DFT results

When MgZnSe$_2$ (magnesium zinc selenide) (P3m1, No. 156) (biaxial ε$_∥$ = +0.8%, (0001) plane) is calculated with HSE06@PBE, the calculated smallest direct gap is 2.605 eV.
When ZrRu$_2$Nb$_2$N$_5$ (zirconium ruthenium niobium nitride) (Imm2, No. 44) is calculated with r2SCAN+SOC, the density of states within about 0.2 eV of the Fermi level is 0.466 states/eV per atom.